Simulation summary

monoclinic Ba₂LuBiO₆ in C2/m, monoclinic, neutral O vacancy (5-fold site), 30-atom cell | DD-r2SCANH (remark: doubtful: the cell, or its vacuum, may be too small for this result) | calculated max. energy gap near EF 3.086 eV | calculated energy gap between occupied and unoccupied states 3.086 eV
ZrFe2OsB2 in Cmmm | MACE-MPA-0 (machine-learned potential) (remark: doubtful: the cell and its end members may not have kept one structure) | energy relative to the composition-weighted average of ZrFe₃B₂ and ZrOs₃B₂ in their P6/mmm forms -18.02 meV atom⁻¹
VRu₃, slab model of the (111) surface, about 9 Å thick, with Ir for the outermost Ru | HSE06 (remark: doubtful) | average DOS within approximately ±0.2 eV of the Fermi level 0.722 states/eV per atom
orthorhombic LaZn₄ (100) in Cmcm, orthorhombic, 9.4 Å film | HSE06 | average DOS within approximately ±0.2 eV of the Fermi level 0.514 states/eV per atom
cubic PdP₃ in Im3̄, cubic, S-for-P substitution, 1 in 24 | SevenNet-0 (machine-learned potential) | substitutional energy 0.26 eV
monoclinic Ta₂O₅ in C2/m, monoclinic | r²SCAN (remark: doubtful: it relaxed to a cell whose proportions differ from the given one's by over 8%) | E_f -2.96 eV atom⁻¹; vs expt.: Ta2O5 (phase not stated): formation enthalpy -489 kcal/mol (298 K)
chalcopyrite AgAlSe2 in I-42d, Ni substituting for Ag, 1 in 8 | r²SCAN | net spin magnetic moment per cell 0.997 μ_B | largest local magnetic moment (spin contribution) 0.893 μ_B
monoclinic Mg₂C₃ in C2/m, monoclinic, Ge-for-C substitution (5-fold site), 1 in 24 | PBEsol | substitutional energy 2.11 eV
triclinic Zr₄N₃ in P1̄, triclinic, Ti-for-Zr substitution (5-fold site), 1 in 16 | HISS | average DOS within approximately ±0.4 eV of the Fermi level 0.308 states/eV per atom
rhombohedral Mn₂Cr₃AlS₈ in R3̄m, rhombohedral, neutral Al-on-Mn antisite, 28-atom cell, from the pure elements | r2SCAN+rVV10 (remark: doubtful: it includes the strain energy of another functional's geometry) | E_f 0.26 eV
In3B2P2As3 in Cm, Si substituting for As (next to 1 B), 1 in 9 | r²SCAN | substitutional energy 0.97 eV
tetragonal Ca₂MgPd₄Sb₃ in P4̄m2, tetragonal, neutral Pd vacancy (site 1 of 3), 30-atom cell, from the pure elements | HSE06 (remark: doubtful: it includes the strain energy of another functional's geometry) | E_f 1.51 eV
TiCoGe in P31m, Pd substituting for Ge (next to 3 Co and 6 Ti), 1 in 9 | PBEsol (remark: doubtful: it relaxed to a cell whose proportions differ from the given one's by over 8%) | substitutional energy 1.80 eV
CaCoC2O6 in R-3, neutral Co vacancy, 40-atom cell, from the pure elements | r²SCAN (remark: doubtful) | E_f 3.77 eV
orthorhombic TiCuAl in Imma, orthorhombic | r²SCAN | average DOS within approximately ±0.4 eV of the Fermi level 0.510 states/eV per atom | spin polarisation of the electronic states near the Fermi level 0.01 % | largest local magnetic moment (spin contribution) 1.070 μ_B
tetragonal Ba₅AuAg₄ (110) in P4/mmm, tetragonal, 5.6 Å film | HISS (remark: doubtful) | average DOS within approximately ±0.2 eV of the Fermi level 0.740 states/eV per atom